Calculated properties

monoclinic YNa3Cl6 (space group P21/c) | r2SCAN | shortest distance from Y to another atom 2.618 Å
y-Y2Si2O7 | PBEsol | shortest distance from Y to another atom 2.197 Å
YLaO3 (space group Cm) | r2SCAN | shortest distance from Y to another atom 2.228 Å